LAK run on α-Cd3P2 [P4_2/nmc] finished: calculated least direct gap = 0.60 eV; vs experiment: band gap 0.5 eV (bulk)